Calculations on CaIrPtGe2 [No. 129] with r2SCAN yield a volume-specific absorption cross-section σ_abs/V of a small sphere in H₂O (400–700 nm) of 22 μm²/μm³ and a volume-specific absorption cross-section σ_abs/V of a small sphere in H₂O (700–1350 nm) of 5.4 μm²/μm³.

Calculations on Ca3Pd3Ga8 [No. 12] with r2SCAN yield a volume-specific absorption cross-section σ_abs/V of a small sphere in H₂O (400–700 nm) of 16 μm²/μm³ and a volume-specific absorption cross-section σ_abs/V of a small sphere in H₂O (700–1350 nm) of 4.1 μm²/μm³.

With r2SCAN, we obtain for Sc4Ir5In [No. 123] a volume-specific absorption cross-section σ_abs/V of a small sphere in H₂O (400–700 nm) of 20 μm²/μm³ and a volume-specific absorption cross-section σ_abs/V of a small sphere in H₂O (700–1350 nm) of 4.7 μm²/μm³.

Calculations on ThCd2Pb [P4/mmm] with r2SCAN yield a volume-specific absorption cross-section σ_abs/V of a small sphere in H₂O (400–700 nm) of 22 μm²/μm³ and a volume-specific absorption cross-section σ_abs/V of a small sphere in H₂O (700–1350 nm) of 4.2 μm²/μm³.

With r2SCAN, we obtain for ScCoGe3 [Cmmm] a volume-specific absorption cross-section σ_abs/V of a small sphere in H₂O (400–700 nm) of 11 μm²/μm³ and a volume-specific absorption cross-section σ_abs/V of a small sphere in H₂O (700–1350 nm) of 6.0 μm²/μm³.

Calculations on Sr2Pt3ZnGa4 [P-4m2] with r2SCAN yield a volume-specific absorption cross-section σ_abs/V of a small sphere in H₂O (400–700 nm) of 26 μm²/μm³ and a volume-specific absorption cross-section σ_abs/V of a small sphere in H₂O (700–1350 nm) of 5.0 μm²/μm³.

Calculations on CaAuZn4 [No. 63] with r2SCAN yield a volume-specific absorption cross-section σ_abs/V of a small sphere in H₂O (400–700 nm) of 17 μm²/μm³ and a volume-specific absorption cross-section σ_abs/V of a small sphere in H₂O (700–1350 nm) of 2.2 μm²/μm³.

Calculations on Nd3Pt7Sb4 [No. 12] with r2SCAN yield a volume-specific absorption cross-section σ_abs/V of a small sphere in H₂O (400–700 nm) of 13 μm²/μm³ and a volume-specific absorption cross-section σ_abs/V of a small sphere in H₂O (700–1350 nm) of 5.8 μm²/μm³.

With r2SCAN, we obtain for Er2Mo2C3 [No. 12] a volume-specific absorption cross-section σ_abs/V of a small sphere in H₂O (400–700 nm) of 14 μm²/μm³ and a volume-specific absorption cross-section σ_abs/V of a small sphere in H₂O (700–1350 nm) of 6.2 μm²/μm³.

Calculations on Ca2PdGa3 [No. 8] with r2SCAN yield a volume-specific absorption cross-section σ_abs/V of a small sphere in H₂O (400–700 nm) of 17 μm²/μm³ and a volume-specific absorption cross-section σ_abs/V of a small sphere in H₂O (700–1350 nm) of 5.2 μm²/μm³.

With r2SCAN, we obtain for AgCuS2 [No. 47] a volume-specific absorption cross-section σ_abs/V of a small sphere in H₂O (400–700 nm) of 25 μm²/μm³ and a volume-specific absorption cross-section σ_abs/V of a small sphere in H₂O (700–1350 nm) of 17 μm²/μm³.

With r2SCAN, we obtain for Ca3Mg2Ag7 [No. 166] a volume-specific absorption cross-section σ_abs/V of a small sphere in H₂O (400–700 nm) of 52 μm²/μm³ and a volume-specific absorption cross-section σ_abs/V of a small sphere in H₂O (700–1350 nm) of 1.8 μm²/μm³.

With r2SCAN, we obtain for CaYZn2Al2 [No. 164] a volume-specific absorption cross-section σ_abs/V of a small sphere in H₂O (400–700 nm) of 20 μm²/μm³ and a volume-specific absorption cross-section σ_abs/V of a small sphere in H₂O (700–1350 nm) of 5.8 μm²/μm³.

Calculations on SrCaMg4 [No. 216] with r2SCAN yield a volume-specific absorption cross-section σ_abs/V of a small sphere in H₂O (400–700 nm) of 34 μm²/μm³ and a volume-specific absorption cross-section σ_abs/V of a small sphere in H₂O (700–1350 nm) of 2.6 μm²/μm³.

With r2SCAN, we obtain for La2Cu2Si3 [No. 63] a volume-specific absorption cross-section σ_abs/V of a small sphere in H₂O (400–700 nm) of 13 μm²/μm³ and a volume-specific absorption cross-section σ_abs/V of a small sphere in H₂O (700–1350 nm) of 4.6 μm²/μm³.

Calculations on NiRhZn [No. 164] with r2SCAN yield a volume-specific absorption cross-section σ_abs/V of a small sphere in H₂O (400–700 nm) of 15 μm²/μm³ and a volume-specific absorption cross-section σ_abs/V of a small sphere in H₂O (700–1350 nm) of 3.7 μm²/μm³.

With r2SCAN, we obtain for ScMgAu6 [No. 12] a volume-specific absorption cross-section σ_abs/V of a small sphere in H₂O (400–700 nm) of 18 μm²/μm³ and a volume-specific absorption cross-section σ_abs/V of a small sphere in H₂O (700–1350 nm) of 4.7 μm²/μm³.

Calculations on LaW4O12 [Im-3m] with r2SCAN+U yield a volume-specific absorption cross-section σ_abs/V of a small sphere in H₂O (400–700 nm) of 21 μm²/μm³ and a volume-specific absorption cross-section σ_abs/V of a small sphere in H₂O (700–1350 nm) of 37 μm²/μm³.

With r2SCAN, we obtain for Sr2IrGa7 [No. 115] a volume-specific absorption cross-section σ_abs/V of a small sphere in H₂O (400–700 nm) of 14 μm²/μm³ and a volume-specific absorption cross-section σ_abs/V of a small sphere in H₂O (700–1350 nm) of 6.1 μm²/μm³.

With r2SCAN, we obtain for ScZnAlGe2 [No. 156] a volume-specific absorption cross-section σ_abs/V of a small sphere in H₂O (400–700 nm) of 9.3 μm²/μm³ and a volume-specific absorption cross-section σ_abs/V of a small sphere in H₂O (700–1350 nm) of 3.4 μm²/μm³.

Calculations on CaCo2C2 [No. 139] with r2SCAN yield a volume-specific absorption cross-section σ_abs/V of a small sphere in H₂O (400–700 nm) of 18 μm²/μm³ and a volume-specific absorption cross-section σ_abs/V of a small sphere in H₂O (700–1350 nm) of 7.5 μm²/μm³.

With r2SCAN, we obtain for Ag2InAl [No. 12] a volume-specific absorption cross-section σ_abs/V of a small sphere in H₂O (400–700 nm) of 9.2 μm²/μm³ and a volume-specific absorption cross-section σ_abs/V of a small sphere in H₂O (700–1350 nm) of 2.9 μm²/μm³.

Calculations on Ba3Sn4Ge2 [No. 12] with r2SCAN yield a volume-specific absorption cross-section σ_abs/V of a small sphere in H₂O (400–700 nm) of 11 μm²/μm³ and a volume-specific absorption cross-section σ_abs/V of a small sphere in H₂O (700–1350 nm) of 3.0 μm²/μm³.

Calculations on Cu2GaSe3 [No. 44] with r2SCAN yield a volume-specific absorption cross-section σ_abs/V of a small sphere in H₂O (400–700 nm) of 6.0 μm²/μm³ and a volume-specific absorption cross-section σ_abs/V of a small sphere in H₂O (700–1350 nm) of 22 μm²/μm³.